| Crystal | Symmetry | Theory | Remark | Energy of mixing ΔE_mix (reference states: HfO2 and SnO2, both in space group P42/nmc) [meV/atom] |
|---|---|---|---|---|
| HfSn3O8 | I-42m, #121 | GGA-PBEsol | doubtful: the cell and its end members may not have kept one structure | -9.846 |
| HfSnO4 | I41/a, #88 | GGA-PBEsol | doubtful: the cell and its end members may not have kept one structure | -22.35 |
| Hf3SnO8 | I-42m, #121 | r²SCAN | doubtful: the cell and its end members may not have kept one structure | -12.95 |